With HSE06 + Boltzmann transport with a constant mean free path, we obtain for TlCu2S2 (space group I4/mmm) (r2SCAN structure) (remark: the same calculation in r2SCAN missed its lab check; so anisotropic that a polycrystal's value can lie far from the mean) a 295 K Hall concentration (unsigned, from the mean Hall coefficient) of 1.49 ×10²² cm⁻³ and a μ_Hall/ℓ (T = 295 K, MFP ℓ in nm) of 1.92 cm²/Vs.
With PBEsol + Boltzmann transport with a constant mean free path, we obtain for monoclinic Cs3Cu8Se6 (space group C2/m, No. 12) (r2SCAN-relaxed structure, b < c < a) (remark: the same calculation in r2SCAN missed its lab check; the mean Hall coefficient's sign depends on the scattering that is assumed; so anisotropic that a polycrystal's value can lie far from the mean) a 295 K Hall concentration (unsigned, from the mean Hall coefficient) of 1.60 ×10²² cm⁻³ and a μ_Hall/ℓ (T = 295 K, MFP ℓ in nm) of 0.678 cm²/Vs.
Calculations on orthorhombic Na2HgPb (space group Cmcm, No. 63) (DFT structure at the r2SCAN level, a axis longest and c shortest) with HSE06 + Boltzmann transport with a constant mean free path (remark: the same calculation in r2SCAN missed its lab check; so anisotropic that a polycrystal's value can lie far from the mean) yield a 295 K Hall concentration (unsigned, from the mean Hall coefficient) of 0.101 ×10²² cm⁻³ and a μ_Hall/ℓ (T = 295 K, MFP ℓ in nm) of 10.3 cm²/Vs.
With LAK + Boltzmann transport with a constant mean free path, we obtain for rhombohedral Na2Li5Sn4 (space group R-3m, No. 166) (relaxed using the r2SCAN functional) (remark: the same calculation in r2SCAN missed its lab check; so anisotropic that a polycrystal's value can lie far from the mean; numerically unsure, as it hardly conducts in one direction) a 295 K Hall concentration (unsigned, from the mean Hall coefficient) of 1.64 ×10²² cm⁻³.
Calculations on tetragonal YRe4Si2 (space group P42/mnm, No. 136) (relaxed using the r2SCAN functional) with r2SCAN + spin-orbit coupling + Boltzmann transport with a constant mean free path (remark: the same calculation in r2SCAN missed its lab check; so anisotropic that a polycrystal's value can lie far from the mean) yield a 295 K Hall concentration (unsigned, from the mean Hall coefficient) of 7.44 ×10²² cm⁻³ and a μ_Hall/ℓ (T = 295 K, MFP ℓ in nm) of 0.479 cm²/Vs.
Calculations on Y3Cu4Sn4 (space group Immm) (r2SCAN structure, axes a < b < c) with LAK + Boltzmann transport with a constant mean free path (remark: the same calculation in r2SCAN missed its lab check; so anisotropic that a polycrystal's value can lie far from the mean) yield a 295 K Hall concentration (unsigned, from the mean Hall coefficient) of 0.597 ×10²² cm⁻³ and a μ_Hall/ℓ (T = 295 K, MFP ℓ in nm) of 3.08 cm²/Vs.
With LAK + Boltzmann transport with a constant mean free path, we obtain for hexagonal Nb3AsTe3 (space group P63/m, No. 176) (relaxed using the r2SCAN functional) (remark: the same calculation in r2SCAN missed its lab check; so anisotropic that a polycrystal's value can lie far from the mean) a 295 K Hall concentration (unsigned, from the mean Hall coefficient) of 0.407 ×10²² cm⁻³ and a μ_Hall/ℓ (T = 295 K, MFP ℓ in nm) of 2.87 cm²/Vs.
With HSE06 + Boltzmann transport with a constant mean free path, we obtain for orthorhombic NbPtGe (space group Pnma, No. 62) (r2SCAN-optimized geometry with lattice parameters b < a < c) (remark: the same calculation in r2SCAN missed its lab check) a 295 K Hall concentration (unsigned, from the mean Hall coefficient) of 1.39 ×10²² cm⁻³ and a μ_Hall/ℓ (T = 295 K, MFP ℓ in nm) of 2.10 cm²/Vs.
Calculations on Lu5Pb3 (space group P63/mcm) (r2SCAN structure) with PBEsol + Boltzmann transport with a constant mean free path (remark: the same calculation in r2SCAN missed its lab check) yield a 295 K Hall concentration (unsigned, from the mean Hall coefficient) of 0.704 ×10²² cm⁻³ and a μ_Hall/ℓ (T = 295 K, MFP ℓ in nm) of 2.21 cm²/Vs.
With r2SCAN + spin-orbit coupling + Boltzmann transport with a constant mean free path, we obtain for hexagonal YRu3B2 (space group P6/mmm, No. 191) (relaxed using the r2SCAN functional) (remark: the same calculation in r2SCAN missed its lab check) a 295 K Hall concentration (unsigned, from the mean Hall coefficient) of 39.7 ×10²² cm⁻³ and a μ_Hall/ℓ (T = 295 K, MFP ℓ in nm) of 0.137 cm²/Vs.
With PBEsol + Boltzmann transport with a constant mean free path, we obtain for cubic LuPb3 (space group Pm-3m, No. 221) (relaxed using the r2SCAN functional) (remark: the same calculation in r2SCAN missed its lab check) a 295 K Hall concentration (unsigned, from the mean Hall coefficient) of 2.02 ×10²² cm⁻³ and a μ_Hall/ℓ (T = 295 K, MFP ℓ in nm) of 3.08 cm²/Vs.
Calculations on cubic MgAg2In (space group Fm-3m, No. 225) (relaxed using the r2SCAN functional) with r2SCAN + Boltzmann transport with a constant mean free path (remark: this method missed its lab check; the lattice has imaginary phonons at 295 K in one or more functionals) yield a 295 K Hall concentration (unsigned, from the mean Hall coefficient) of 2.66 ×10²² cm⁻³ and a μ_Hall/ℓ (T = 295 K, MFP ℓ in nm) of 1.94 cm²/Vs.
With r2SCAN + Boltzmann transport with a constant mean free path, we obtain for orthorhombic ZrMoSi (space group Pnma, No. 62) (r2SCAN-optimized geometry with lattice parameters b < a < c) (remark: this method missed its lab check; the bands' parts of the mean Hall coefficient nearly cancel, so unequal scattering could change even its sign) a 295 K Hall concentration (unsigned, from the mean Hall coefficient) of 6.13 ×10²² cm⁻³ and a μ_Hall/ℓ (T = 295 K, MFP ℓ in nm) of 0.473 cm²/Vs.
Calculations on hexagonal Mg3Ir (space group P63/mmc, No. 194) (relaxed using the r2SCAN functional) with LAK + Boltzmann transport with a constant mean free path (remark: the same calculation in r2SCAN missed its lab check) yield a 295 K Hall concentration (unsigned, from the mean Hall coefficient) of 5.18 ×10²² cm⁻³ and a μ_Hall/ℓ (T = 295 K, MFP ℓ in nm) of 0.784 cm²/Vs.
With LAK + Boltzmann transport with a constant mean free path, we obtain for hexagonal Zr5Sn3N (space group P63/mcm, No. 193) (relaxed using the r2SCAN functional) (remark: the same calculation in r2SCAN missed its lab check) a 295 K Hall concentration (unsigned, from the mean Hall coefficient) of 0.911 ×10²² cm⁻³ and a μ_Hall/ℓ (T = 295 K, MFP ℓ in nm) of 2.65 cm²/Vs.
Calculations on tetragonal zirconium(II) hydride (relaxed using the r2SCAN functional) with HSE06 + Boltzmann transport with a constant mean free path (remark: the same calculation in r2SCAN missed its lab check) yield a 295 K Hall concentration (unsigned, from the mean Hall coefficient) of 1.52 ×10²² cm⁻³ and a μ_Hall/ℓ (T = 295 K, MFP ℓ in nm) of 2.12 cm²/Vs.
With PBEsol + Boltzmann transport with a constant mean free path, we obtain for rhombohedral Li5Tl2 (space group R-3m, No. 166) (relaxed using the r2SCAN functional) (remark: the same calculation in r2SCAN missed its lab check) a 295 K Hall concentration (unsigned, from the mean Hall coefficient) of 5.81 ×10²² cm⁻³ and a μ_Hall/ℓ (T = 295 K, MFP ℓ in nm) of 0.856 cm²/Vs.
With LAK + Boltzmann transport with a constant mean free path, we obtain for Ba3Ga2Al3 (space group P63/mmc) (r2SCAN structure) (remark: the same calculation in r2SCAN missed its lab check) a 295 K Hall concentration (unsigned, from the mean Hall coefficient) of 0.778 ×10²² cm⁻³ and a μ_Hall/ℓ (T = 295 K, MFP ℓ in nm) of 2.56 cm²/Vs.
Calculations on ThCr2Si2-type ScCo2Si2 (relaxed using the r2SCAN functional) with LAK + Boltzmann transport with a constant mean free path (remark: the same calculation in r2SCAN missed its lab check) yield a 295 K Hall concentration (unsigned, from the mean Hall coefficient) of 2.70 ×10²² cm⁻³ and a μ_Hall/ℓ (T = 295 K, MFP ℓ in nm) of 1.58 cm²/Vs.
With PBEsol + Boltzmann transport with a constant mean free path, we obtain for orthorhombic IrCuAl2 (space group Cmme, No. 67) (r2SCAN-relaxed structure, a < c < b) (remark: the same calculation in r2SCAN missed its lab check; so anisotropic that a polycrystal's value can lie far from the mean) a 295 K Hall concentration (unsigned, from the mean Hall coefficient) of 1.10 ×10²² cm⁻³ and a μ_Hall/ℓ (T = 295 K, MFP ℓ in nm) of 0.828 cm²/Vs.
With LAK + Boltzmann transport with a constant mean free path, we obtain for CaAu4Cd2 (space group I4/mmm) (r2SCAN structure) (remark: the same calculation in r2SCAN missed its lab check) a 295 K Hall concentration (unsigned, from the mean Hall coefficient) of 12.0 ×10²² cm⁻³ and a μ_Hall/ℓ (T = 295 K, MFP ℓ in nm) of 0.325 cm²/Vs.
Calculations on cubic Zr3Cu2Zn (space group Fd-3m, No. 227) (relaxed using the r2SCAN functional) with r2SCAN + Boltzmann transport with a constant mean free path (remark: this method missed its lab check; the bands' parts of the mean Hall coefficient nearly cancel, so unequal scattering could change even its sign) yield a 295 K Hall concentration (unsigned, from the mean Hall coefficient) of 5.27 ×10²² cm⁻³ and a μ_Hall/ℓ (T = 295 K, MFP ℓ in nm) of 0.645 cm²/Vs.
With LAK + Boltzmann transport with a constant mean free path, we obtain for Ba7Al13 (space group P-3m1) (r2SCAN structure) (remark: the same calculation in r2SCAN missed its lab check; so anisotropic that a polycrystal's value can lie far from the mean) a 295 K Hall concentration (unsigned, from the mean Hall coefficient) of 1.62 ×10²² cm⁻³ and a μ_Hall/ℓ (T = 295 K, MFP ℓ in nm) of 1.12 cm²/Vs.
Calculations on orthorhombic SrNbO3 (space group Pnma, No. 62) (r2SCAN-relaxed structure, a < c < b) with HSE06 + Boltzmann transport with a constant mean free path (remark: the same calculation in r2SCAN missed its lab check) yield a 295 K Hall concentration (unsigned, from the mean Hall coefficient) of 2.03 ×10²² cm⁻³ and a μ_Hall/ℓ (T = 295 K, MFP ℓ in nm) of 2.07 cm²/Vs.